Calculated properties

PBEsol+SOC predicts that Co7Ni3Pd4 in P3m1, No. 156 has a density of states within about 0.4 eV of the Fermi level of 1.183 states/eV per atom, a largest spin moment on one atom of 1.809 μB and a largest orbital moment on one atom, in size of 0.093 μB. r²SCAN gives a neutral In-on-Cu antisite (site 1 of 2) in Cu6InGa in P-6m2 (24-atom cell) a density of states within about 0.4 eV of the Fermi level of 0.285 states/eV per atom. GGA-PBEsol gives a Hf_Zr center in L12 Rh3Zr (1 in 8) a density of states within about 0.4 eV of the Fermi level of 0.917 states/eV per atom. r2SCAN+rVV10 gives the (11-20) surface plane of AlCoRhRu in P3m1, No. 156 (4.1 Å film) a work function of 4.30 eV. GGA-PBEsol gives CHf2 in Fd-3m, No. 227 a volume of 16.1 Å³ per atom. GAM gives an O_S center in Ag2GeHgS4 in I-42m, No. 121 (1 in 16) a theoretical widest gap near the Fermi level of 0.616 eV and a theoretical gap between filled and empty levels of 0.616 eV. HSE06 gives Pb substituting for Al in Ga3AlBAs5 in Imm2 (1 in 5) (remark: doubtful: it includes the strain energy of another functional's geometry) a substitution energy of 2.78 eV. GGA-PBEsol predicts that the (111) surface of Ti2Rh6B in Fm-3m (4.5 Å film) has a density of states within about 0.2 eV of the Fermi level of 1.343 states/eV per atom. HISS predicts that vanadium at the Si position in Cu2HgS2Se2Si in C2, No. 5 (1 in 4) has a theoretical widest gap near the Fermi level of 1.596 eV, a theoretical gap between filled and empty levels of 1.596 eV, a net spin moment of the cell of 1 μB and a largest spin moment on one atom of 1.168 μB. LDA gives the (11-20) surface plane of Ag3Al3Cu2 in P3m1, No. 156 (7.1 Å film) a work function of 4.36 eV. LAK gives Br2Cl2CuRb2 in Cmce, No. 64 (remark: doubtful: it includes the strain energy of another functional's geometry) a formation energy of -1.65 eV per atom. BEEF-vdW predicts that a thin (110)-oriented layer of Au2La (about 8 Å thick, with Ag for the outermost Au) has a work function of 3.52 eV.